| formula | symmetry | case | functional | calculated band gap [eV] |
|---|---|---|---|---|
| CaO2 | Pna21 | -3% biaxial strain in the (001) plane, other dimensions held | DSH | 8.34 |
| CdSnS2 | P4/mmm | using the CdPbS2 cell parameters | HSE06 | 0.00 |